Computed values

Calculations on O_i point defect near the interface of a-ZrO2 on a-Al2O3 (1.2 Å inside amorphous Al2O3 from interface 2, 1×Al + 1×O + 1×Zr bonding in charge state 0, 2×Al + 1×Zr in charge state -2) with HSE06 hybrid DFT (remark: one site in one model; a metastable level; the defect moves or rebonds away from this site; not converged with the cell's size; its depth differs with its charge; this method missed its lab check) yield an Et − Ev (-1/-2), a-ZrO2 of 1.73 eV, a trap level (-1/-2) below EC of a-ZrO2 of 3.34 eV, an Et − Ev (-1/-2), a-Al2O3 of 1.37 eV and a trap level (-1/-2) below EC of a-Al2O3 of 4.07 eV.